PBE0-D3(BJ) on r2SCAN+rVV10 geometries run on a-Si:H with C_H = 10 at.% (simulation cell: H12Si108), reaction Si-H + H2 → Si-H + H2 of one molecule with one Si-H bond, for a typical Si–H bond of 1.5 Å, d(Si–H) = 1.50 Å and d(Si–Si) = 2.33, 2.35, 2.48 Å at the attacked Si, departing H coordinated to 1 Si (remark: a learned potential made the glass) finished: calculated Γ-point band gap of the cell before the molecule is introduced = 2.23 eV, calculated Eg (supercell, Γ, pre-reaction complex) = 2.23 eV, calculated electronic gap of the cell at k = 0 in the transition state (TS) = 2.07 eV, calculated band gap Eg of the simulation cell (Γ point, product) = 2.23 eV
PBE0-D3(BJ) on r2SCAN+rVV10 geometries run on amorphous Si28B24N54C8H10 cell representing SiBCN with 8 at.% H, reaction Si-N + HF → Si-F + H-N of one molecule with one Si-N bond, cleavage of one 1.86 Å bond selected for a low-lying TS, attacked Si coordinated to 3 N and 1 C, departing N to 3 Si at 107° and 119° relative to the cleaved bond (remark: the glass is a bond-switching model; this glass's gap and easiest reactions may be those of defects) finished: calculated Γ-point band gap of the cell before the molecule is introduced = 4.30 eV, calculated Eg (supercell, Γ, pre-reaction complex) = 4.35 eV